Q: What does r2SCAN with HSE06's shift give for melt-quenched amorphous Sn0.73Zn0.2W0.07O1.87 (remark: a learned potential made the glass)?
A: The calculated Tauc gap is 2.804 eV and the refractive index at 633 nm is 2.075.